formula & symmetry & system & method & remark & binding energy (positive if they attract) [eV] \\
\hline
Ru & P63/mmc & Mo-N pair (Mo on Ru's site and interstitial N), 96-site supercell, 3.63 Å apart, sharing 2 host neighbours, N beside 6 Ru & r2SCAN & not checked against measurements; may not be converged with the k-mesh & 0.033 \\